Calculated properties

formula, symmetry, theory, energy of mixing from Sc2Ir3In2 and Zr2Ir3In2 in the R3m structure [meV/atom]
ZrScIr₃In₂, "Pm, No. 6", MACE-MPA-0 (machine-learned potential), -8.682
Zr₃ScIr₆In₄, "Pm, No. 6", MACE-MPA-0 (machine-learned potential), -1.369